Computed values

gaseous GaMe2(SH) by PBE0-D3(BJ) => dipole moment 2.02 D, E_HOMO -7.31 eV, calculated HOMO–LUMO gap 6.69 eV, zero point energy 212.5 kJ mol⁻¹, entropy at 298 K and standard pressure 374 J/(mol K), strongest IR band position (harmonic) 784 cm-1
antipolar Pbca phase of HfO2 with Ca substituted on 3.12% of the cation sites and 1.56% of the O sites vacant for charge compensation, clamped to the polar phase's (111) plane at -2% biaxial strain, in its own lowest orientation, one quasi-random Hf31CaO63 cell by HSE06 on r2SCAN+rVV10 geometries (remark: not checked against measurements) => highest occupied level relative to that of the polar Pca2_1 film, aligned at the anions -0.11 eV, anion-aligned conduction band edge, with the polar Pca21 film's conduction band edge as zero 0.09 eV